Calculated properties

DFT (r2SCAN) run on hexagonal Pd₅AuIn₃ [No. 193] finished: minimum palladium–indium bond distance d_min = 2.62 angstrom, distance between nearest gold atoms = 2.81 angstrom, distance between nearest palladium atoms = 2.81 angstrom
DFT (r2SCAN) run on tetragonal Sr₂Rh₄InGe₃ [No. 115] finished: minimum rhodium–germanium bond distance d_min = 2.49 angstrom, minimum rhodium–indium bond distance d_min = 2.62 angstrom, minimum strontium–rhodium bond distance d_min = 3.27 angstrom
DFT (r2SCAN) run on GdAg2Zn3 [P6/mmm] finished: distance between nearest zinc atoms = 2.66 angstrom, minimum silver–zinc bond distance d_min = 2.70 angstrom, minimum gadolinium–silver bond distance d_min = 3.07 angstrom
DFT (r2SCAN) run on triclinic LiReO₄ [No. 2] finished: minimum rhenium–oxygen bond distance d_min = 1.71 angstrom, minimum lithium–oxygen bond distance d_min = 1.99 angstrom
r2SCAN+rVV10 run on CaAu2Bi2 [P21/m] finished: minimum gold–bismuth bond distance d_min = 2.75 angstrom, minimum calcium–gold bond distance d_min = 2.95 angstrom
r2SCAN+U run on monoclinic CsTl₂FeF₆ [No. 14] finished: minimum iron–fluorine bond distance d_min = 1.95 angstrom, minimum thallium–fluorine bond distance d_min = 2.65 angstrom, minimum cesium–fluorine bond distance d_min = 2.91 angstrom
DFT (r2SCAN) run on Y2Ni12As7 [P-6] finished: minimum nickel–arsenic bond distance d_min = 2.25 angstrom, minimum yttrium–arsenic bond distance d_min = 2.96 angstrom
DFT (r2SCAN) run on orthorhombic CaCoTa₂N₄ [No. 63] finished: minimum cobalt–nitrogen bond distance d_min = 1.91 angstrom, minimum tantalum–nitrogen bond distance d_min = 2.05 angstrom, minimum calcium–nitrogen bond distance d_min = 2.34 angstrom
r2SCAN+rVV10 run on orthorhombic Y₆ZnSe₄ [No. 63] finished: minimum yttrium–selenium bond distance d_min = 2.80 angstrom, minimum yttrium–zinc bond distance d_min = 2.96 angstrom
r2SCAN+U run on orthorhombic FeAm₃O₆ [No. 36] finished: minimum iron–oxygen bond distance d_min = 1.89 angstrom, minimum americium–oxygen bond distance d_min = 2.26 angstrom
DFT (r2SCAN) run on orthorhombic NaNiPuSe₃ [No. 63] finished: minimum nickel–selenium bond distance d_min = 2.39 angstrom, minimum plutonium–selenium bond distance d_min = 2.84 angstrom, minimum sodium–selenium bond distance d_min = 3.12 angstrom
DFT (r2SCAN) run on monoclinic Ni₄Ge₃As₉ [No. 8] finished: minimum nickel–arsenic bond distance d_min = 2.34 angstrom, minimum nickel–germanium bond distance d_min = 2.37 angstrom
r2SCAN+rVV10 run on CsCl-type USb finished: minimum uranium–antimony bond distance d_min = 3.24 angstrom
DFT (r2SCAN) run on orthorhombic RbNa₂NpO₅ [No. 71] finished: minimum neptunium–oxygen bond distance d_min = 1.93 angstrom, minimum sodium–oxygen bond distance d_min = 2.31 angstrom, minimum rubidium–oxygen bond distance d_min = 3.05 angstrom
DFT (r2SCAN) run on AuCu3-type UGe₃ finished: minimum uranium–germanium bond distance d_min = 2.99 angstrom
DFT (r2SCAN) run on rhombohedral Cr₂RuC [No. 160] finished: minimum chromium–carbon bond distance d_min = 1.94 angstrom, minimum chromium–ruthenium bond distance d_min = 2.62 angstrom
DFT (r2SCAN) run on MnZnB [Cmcm] finished: distance between nearest boron atoms = 1.77 angstrom, minimum manganese–boron bond distance d_min = 2.21 angstrom, minimum zinc–boron bond distance d_min = 2.29 angstrom
DFT (r2SCAN) run on orthorhombic TlGd₂Cu₃S₅ [No. 63] finished: minimum copper–sulfur bond distance d_min = 2.33 angstrom, minimum gadolinium–sulfur bond distance d_min = 2.68 angstrom, minimum thallium–sulfur bond distance d_min = 3.26 angstrom
r2SCAN+U run on Co7O2(AsO6)(AsO4) [Imma] finished: minimum arsenic–oxygen bond distance d_min = 1.70 angstrom, minimum cobalt–oxygen bond distance d_min = 1.96 angstrom
DFT (r2SCAN) run on tetragonal Au₂Bi [No. 139] finished: distance between nearest gold atoms = 2.87 angstrom, minimum gold–bismuth bond distance d_min = 3.14 angstrom
DFT (r2SCAN) run on tetragonal K₂ZrWN₄ [No. 82] finished: minimum tungsten–nitrogen bond distance d_min = 1.86 angstrom, minimum zirconium–nitrogen bond distance d_min = 2.05 angstrom, minimum potassium–nitrogen bond distance d_min = 2.84 angstrom
DFT (r2SCAN) run on monoclinic NaTlBe₂F₆ [No. 15] finished: minimum beryllium–fluorine bond distance d_min = 1.51 angstrom, minimum sodium–fluorine bond distance d_min = 2.27 angstrom, minimum thallium–fluorine bond distance d_min = 2.75 angstrom
r2SCAN+rVV10 run on orthorhombic Rb₄AgBr₃ [No. 65] finished: minimum rubidium–bromine bond distance d_min = 3.40 angstrom, minimum rubidium–silver bond distance d_min = 3.50 angstrom
DFT (r2SCAN) run on BiO2 [R3m] finished: minimum bismuth–oxygen bond distance d_min = 2.04 angstrom
DFT (r2SCAN) run on tetragonal Sc₄AgAl₃ [No. 139] finished: minimum scandium–silver bond distance d_min = 2.94 angstrom, minimum scandium–aluminum bond distance d_min = 2.94 angstrom
r2SCAN+rVV10 run on monoclinic C₁₅H₁₈ClNO₂ [No. 4] finished: minimum hydrogen–nitrogen bond distance d_min = 1.06 angstrom, minimum carbon–hydrogen bond distance d_min = 1.08 angstrom, minimum carbon–oxygen bond distance d_min = 1.25 angstrom, distance between nearest carbon atoms = 1.38 angstrom, minimum carbon–chlorine bond distance d_min = 1.74 angstrom
DFT (r2SCAN) run on orthorhombic NbCoRh [No. 46] finished: distance between nearest cobalt atoms = 2.36 angstrom, minimum niobium–cobalt bond distance d_min = 2.54 angstrom, minimum cobalt–rhodium bond distance d_min = 2.57 angstrom
DFT (r2SCAN) run on hexagonal TiRh₃ [No. 194] finished: distance between nearest rhodium atoms = 2.68 angstrom, minimum titanium–rhodium bond distance d_min = 2.68 angstrom
r2SCAN+U run on monoclinic Sr₄NiCoFe₂O₁₂ [No. 8] finished: minimum cobalt–oxygen bond distance d_min = 1.79 angstrom, minimum iron–oxygen bond distance d_min = 1.85 angstrom, minimum nickel–oxygen bond distance d_min = 1.92 angstrom, minimum strontium–oxygen bond distance d_min = 2.65 angstrom
r2SCAN+U+rVV10 run on BaCu2MnBr8 [C2/m] finished: minimum copper–bromine bond distance d_min = 2.33 angstrom, minimum manganese–bromine bond distance d_min = 2.58 angstrom, minimum barium–bromine bond distance d_min = 3.22 angstrom
DFT (r2SCAN) run on rhombohedral Nd₂Zn₁₅Ge₂ [No. 166] finished: distance between nearest germanium atoms = 2.51 angstrom, distance between nearest zinc atoms = 2.56 angstrom, minimum neodymium–germanium bond distance d_min = 2.99 angstrom
r2SCAN+rVV10 run on monoclinic Ce₃OsI₃ [No. 11] finished: minimum cerium–osmium bond distance d_min = 2.60 angstrom, minimum cerium–iodine bond distance d_min = 3.24 angstrom